Q: What does r2SCAN+rVV10 give for a vacuum-separated HfO2 (-111) slab containing 6 cation layers and constructed from the monoclinic structure (space group P21/c) (bare, doped with 1 Ta for Hf and 1 N for O per 44 Å² cell, dopants in the outermost cation layer) (remark: not checked against measurements)?
A: The shortest distance from Ta to N is 1.90 Å and the mean change in the bond vectors far from the dopants is 0.01 Å.